Formula, Space group, Method, Electronic DOS in a window of about ±0.2 eV centered on the Fermi energy [states/eV per atom]
Mg₅Ag, #155, MS0, 0.288